First-principles data

PBE0-D3(BJ)//ωB97X-D3(BJ) run on formation of the CBrI2⁺/Br⁻ ion pair in electron collisions with free CBr2I2 molecules (remark: not checked against measurements) finished: thermochemical threshold at 0 K = 6.44 eV
PBEsol on HSE06 geometries run on wurtzite GaN [P63mc], substitutional P impurity at the N site adjacent to a F interstitial, charge 0, spin 1/2, about Cs symmetry, nucleus: Ga with 3 N at 1.92 to 1.95 Å, 1 F at 2.11 Å and 1 P at 2.35 Å, 2.35 Å from the atom with the most spin (remark: this charge is never the stable one; the isotropic part lacks core polarization) finished: ⁶⁹Ga isotropic hyperfine coupling = 25.7 MHz, Ga-69 dipolar hyperfine constant A_dip (A∥ = A_iso + 2A_dip) = 18.5 MHz
HSE06 hybrid DFT run on baddeleyite-type HfO2, substitutional Al impurity at the Hf site, charge +1, spin 1, about C1 symmetry, nucleus: O with 3 Hf at 2.03 to 2.18 Å, 2.71 Å from the atom with the most spin (remark: a lower, rearranged state exists) finished: ¹⁷O HFC principal value Aii (lowest in magnitude) = -0.96 MHz, principal component of A(¹⁷O) with the second-largest magnitude = -1.50 MHz, ¹⁷O HFC principal value Aii (greatest in magnitude) = -14.5 MHz, A_iso^core(¹⁷O) = 3.86 MHz
ωB97M-V/SMD//B3LYP-D4 with 12 explicit outer waters run on [SnF6]2− in water, octahedral coordination, spin singlet finished: total IAO charge of the explicit outer hydration shell = -0.39 e